First-principles data

ωB97M-V//ωB97X-D3(BJ) run on the gas-phase protolysis Al(CH3)(NH2)Cl + NH3 → Al(NH2)2Cl + CH4 finished: Eckart tunneling coefficient of the highest-lying transition state at 100 °C = 5, Eckart tunneling coefficient of the highest-lying transition state at 200 °C = 2.6, Eckart tunneling coefficient of the highest-lying transition state at 300 °C = 1.9, Eckart tunneling coefficient of the highest-lying transition state at 400 °C = 1.6
ωB97M-V//ωB97X-D3(BJ) run on the gas-phase protolysis SiH2I2 + CH3SH → SiHI2SCH3 + H2 finished: Eckart tunneling coefficient of the highest-lying transition state at 100 °C = 5, Eckart tunneling coefficient of the highest-lying transition state at 200 °C = 2.4, Eckart tunneling coefficient of the highest-lying transition state at 300 °C = 1.8, Eckart tunneling coefficient of the highest-lying transition state at 400 °C = 1.5
ωB97M-V//ωB97X-D3(BJ) run on gas-phase reaction W(CH3)6 + HCl → W(CH3)5Cl + CH4 finished: Eckart tunneling coefficient of the highest-lying transition state at 100 °C = 1.1, Eckart tunneling coefficient of the highest-lying transition state at 200 °C = 1, Eckart tunneling coefficient of the highest-lying transition state at 300 °C = 1, Eckart tunneling coefficient of the highest-lying transition state at 400 °C = 1
ωB97M-V//ωB97X-D3(BJ) run on homogeneous gas-phase step Ir(Me-amd)(CO)2 + NH2 ⟶ Ir(CH3NC(CH3)NCH2)(CO)2 + NH3, with Me-amd = N,N'-dimethylacetamidinate, Me-amd: N,N'-dimethylacetamidinate finished: Eckart tunneling coefficient of the highest-lying transition state at 100 °C = 1, Eckart tunneling coefficient of the highest-lying transition state at 200 °C = 1, Eckart tunneling coefficient of the highest-lying transition state at 300 °C = 1, Eckart tunneling coefficient of the highest-lying transition state at 400 °C = 1